First-principles data

At the PBE+D3(BJ) level, a sheet of ZrSnS2Se2 in P2/m (2 layers) (remark: doubtful) shows an electronic density of states near the Fermi level (within about 0.2 eV) of 0.134 states/eV per atom.

According to MACE-MPA-0 (machine-learned potential), the neutral Al self-interstitial in triclinic Al₄AsP₂Sb in P1, #1 (32-atom supercell, elemental reference states) has a formation energy of 1.77 eV.

According to r2SCAN meta-GGA, a neutral Zn vacancy in tetragonal As₂MgP₄Zn₂ in P4̄2m, #111 (36-atom supercell, elemental reference states) has a formation energy of 0.50 eV.

According to r2SCAN+D3(BJ), the (112̄0) facet of rhombohedral AlAsGaSb in R3m, #160 (t_film = 8.3 Å) has a CBM depth below vacuum of 4.02 eV.